Computed values

- SrCaMg2Co2Ga4 [P4/mmm]: DFT (r2SCAN) unit cell dimension a 4.609 Å, c 9.523 Å, ρ$_{calc}$ 4.704 g cm⁻³, ⟨d$_{NN}$⟩ 2.511 Å, average bond length from Ca to its 12 closest atoms 3.265 Å
- BeInAlSe4 [I-4], neutral Al-on-Be antisite, 56-atom cell: DFT (r2SCAN) mean outward NN displacement Δr around the defect 0.136 Å, maximum host-atom displacement Δr$_{max}$ 0.137 Å